tantalum carbide (TaC) (No. 225), free-standing (100) slab, 0.22 nm thick,, 1 atomic layer; RPBE on rescaled r²SCAN geometries; highest atom-resolved magnetic moment 0.67 Bohr magnetons; min. on-site moment μ_min (negative if antiparallel to μ_max) -0.07 Bohr magnetons; Σμ_i over all atoms in the 2-atom cell 0.60 Bohr magnetons
titanium nitride (TiN) (No. 225), decohesion at a (100) layer of manganese atoms substituting for titanium, 2.79 Mn per nm² or 1 per 4 primitive cells of the plane, neutral cell, cut between atomic planes 2.12 Å apart, with Ti and N outermost on both sides; DFT-r2SCAN; maximum atomic moment m_max at a rigid cleavage opening of 0.25 Å 3.95 Bohr magnetons; maximum atomic moment m_max at a rigid cleavage opening of 0.38 Å 3.96 Bohr magnetons; maximum atomic moment m_max at a rigid cleavage opening of 0.45 Å 3.96 Bohr magnetons; maximum atomic moment m_max at a rigid cleavage opening of 0.65 Å 3.96 Bohr magnetons; maximum atomic moment m_max at a rigid cleavage opening of 0.9 Å 3.95 Bohr magnetons; maximum atomic moment m_max at a rigid cleavage opening of 1.4 Å 3.93 Bohr magnetons
triniobium aluminide (Nb3Al) (No. 223), free-standing (100) slab, 0.46 nm thick,, 3 atomic layers, both faces Al/Nb-terminated; RPBE on rescaled r²SCAN geometries (remark: functionals differ widely on its moments); highest atom-resolved magnetic moment 0.35 Bohr magnetons; min. on-site moment μ_min (negative if antiparallel to μ_max) 0.00 Bohr magnetons; Σμ_i over all atoms in the 7-atom cell 1.42 Bohr magnetons
Al3Zr (I4/mmm), free-standing 0.81 nm diameter [100] nanowire, D023 structure, 12 atoms per repeat, as Al9Zr3; DFT-r2SCAN (remark: magnetic here, unlike the bulk, perhaps spuriously; functionals differ widely on its moments; its moments gain little, and may vanish with more k-points); highest atom-resolved magnetic moment 0.20 Bohr magnetons; min. on-site moment μ_min (negative if antiparallel to μ_max) 0.00 Bohr magnetons; Σμ_i over all atoms in the 12-atom cell 0.67 Bohr magnetons
titanium disilicide (TiSi2) (No. 63), unsupported Ø 0.45 nm nanowire with [100] axial orientation, made, 4 atoms per repeat, as TiSi3; DFT-r2SCAN (remark: partly reconstructed from the ideal cut; magnetic here, unlike the bulk, perhaps spuriously); highest atom-resolved magnetic moment 1.46 Bohr magnetons; min. on-site moment μ_min (negative if antiparallel to μ_max) -0.05 Bohr magnetons; Σμ_i over all atoms in the 4-atom cell 1.41 Bohr magnetons
tantalum disilicide (TaSi2) (No. 180), unsupported Ø 0.87 nm nanowire with [0001] axial orientation, made, 27 atoms per repeat, as Ta9Si18; DFT-r2SCAN (remark: partly reconstructed from the ideal cut; magnetic here, unlike the bulk, perhaps spuriously); highest atom-resolved magnetic moment 0.22 Bohr magnetons; min. on-site moment μ_min (negative if antiparallel to μ_max) -0.01 Bohr magnetons; Σμ_i over all atoms in the 27-atom cell 0.53 Bohr magnetons